Calculated properties

crystal & system & functional & remark & result \\
\hline
P42/nmc-phase Hf$_{0.5}$Zr$_{0.5}$O$_2$ whose cation sites are 6.25% Al and whose O sites are 1.56% vacant, the vacancies compensating the dopant & clamped to the polar phase's (001) plane at -3% biaxial strain, in its own lowest orientation, one quasi-random Hf15Zr15Al2O63 cell & r²SCAN & not checked against measurements; the tetragonal cell is distorted, and is tetragonal only on average & minimum pseudocubic lattice parameter 4.879 Å; median of the three pseudocubic lattice parameters 5.103 Å; max(a$_{pc}$, b$_{pc}$, c$_{pc}$) 5.288 Å \\
gas-phase dissociative electron attachment e⁻ + EtCHO → CH2CH2CHO⁻ + H & parent molecule: propanal & r2SCAN-D4//ωB97X-D3(BJ) & not checked against measurements & reaction threshold energy from thermochemistry at 0 K 3.43 eV \\